Computed values

Calculations on W(OH)2Br3 + H2O → W(OH)3Br2 + HBr (gas-phase protonolysis) with r2SCAN-D4//ωB97X-D3(BJ) (remark: the same calculation in ωB97M-V missed its lab check on activation energies; the saddle lies below the separated products; strong spin-orbit coupling is left out) yield an enthalpic barrier at 298 K from infinitely separated reactants along the doublet reaction path of -0.8 kJ mol⁻¹. Calculations on the formation of B(CH2)(CH3)2 and CHF3 from B(CH3)3 and CF3 via gas-phase abstraction with ωB97M-V//ωB97X-D3(BJ) (remark: this method missed its lab check on activation energies) yield an enthalpic barrier at 298 K from infinitely separated reactants along the doublet reaction path of 24.6 kJ mol⁻¹. With r2SCAN-D4//ωB97X-D3(BJ), we obtain for the ligand redistribution Ti(CH3)Cl3(g) + SiH2I2(g) → TiCl3I(g) + SiH2ICH3(g) (remark: not checked against measurements) a Δ‡H at 298 K (singlet PES, referenced to separated reactants) of 97.6 kJ mol⁻¹. With r2SCAN-D4//ωB97X-D3(BJ), we obtain for Sn(CH3)4 + HCOOH → Sn(HCOO)(CH3)3 + CH4 (gas-phase protonolysis) (remark: the same calculation in ωB97M-V missed its lab check on activation energies) a Δ‡H at 298 K (singlet PES, referenced to separated reactants) of 76.3 kJ mol⁻¹. Calculations on the gas-phase protolysis PtH(MeCp)(CH3)2 + H2 → PtH2(MeCp)(CH3) + CH4 with ωB97M-V//ωB97X-D3(BJ) (remark: this method missed its lab check on activation energies; part of the path wasn't followed, so the barrier may be higher) yield a Δ‡H at 298 K (singlet PES, referenced to separated reactants) of 186.2 kJ mol⁻¹. Calculations on TaHCl4 + H2 → TaH2Cl3 + HCl (gas-phase protonolysis) with ωB97M-V//ωB97X-D3(BJ) (remark: this method missed its lab check on activation energies) yield a Δ‡H at 298 K (singlet PES, referenced to separated reactants) of 132.6 kJ mol⁻¹. Calculations on the gas-phase ligand exchange Pt(CH3)3Cp + GeH4 → PtH(CH3)2Cp + GeH3CH3 with PBE0-D3(BJ)//ωB97X-D3(BJ) (remark: not checked against measurements; part of the path wasn't followed, so the barrier may be higher) yield a Δ‡H at 298 K (singlet PES, referenced to separated reactants) of 134.0 kJ mol⁻¹. With PBE0-D3(BJ)//ωB97X-D3(BJ), we obtain for the gas-phase protolysis Sc(Me-amd)Cp2 + N2H4 → Sc(NH2NH)Cp2 + HMe-amd (HMe-amd: N,N'-dimethylacetamidine, Me-amd: N,N'-dimethylacetamidinate) (remark: the same calculation in ωB97M-V missed its lab check on activation energies; the saddle lies below the separated products) a Δ‡H at 298 K (singlet PES, referenced to separated reactants) of -19.7 kJ mol⁻¹.